DFT results

r2SCAN ΔSCF predicts that a Si_Y center in bixbyite yttria (charge +1, on the Y site with 6 O at 2.25 to 2.33 Å, atom: Y with 6 O at 2.20 to 2.68 Å, 4.0 Å from the defect) (remark: such values missed their lab check, which had only other elements) has an Y 3d BE shift referenced to the same crystallographic site in the pristine host of 0.63 eV, an Y 3d core-level binding energy shift relative to the average over Y sites in the perfect crystal of 0.60 eV, an initial-state Y 3d binding-energy shift with respect to the corresponding site in the pristine crystal of 0.66 eV and a final-state term of the Y 3d CLS (referenced to the equivalent site in the defect-free bulk) of -0.03 eV.